Calculated properties

With transition-state theory on HSE06-D3(BJ)//r2SCAN+rVV10 with a ωB97M-V cluster correction, we obtain for the reaction O-SiH2I* + OH → O-SiHI* + H2O (hydrogen abstraction by a radical; following O-H* + SiH2I2 → O-SiH2I* + HI; the grafted Si is bonded to one O of the surface) on α-cristobalite SiO2(101) with a single-silanol density of 4.9 nm⁻² (1.63 nm² cell) (remark: not checked against measurements; a lower path may exist; depends by tenths of an eV on whether the radical is hydrogen-bonded; depends on whether the radical takes a hydrogen bond; the saddle may be that of another motion) a log10 of the rate constant of crossing the barrier in s⁻¹ (from the adsorbed state, 400 °C) of 12.0.